An In atom (bonded to 5 O; 2.84 Å from the defect) at interstitial H (charge +1; as a hydroxyl; nearest metals Zn at 2.5 Å, Zn at 2.5 Å, In at 2.6 Å, In at 2.8 Å and In at 3.1 Å) in a-InGaZnO4 was studied in r2SCAN (remark: such values missed their lab check, which had only other elements; a learned potential made the glass; includes a lasting rearrangement of the glass), where its ¹¹⁵In C_Q equals 253 MHz and its electric-field-gradient (EFG) asymmetry η equals 0.49.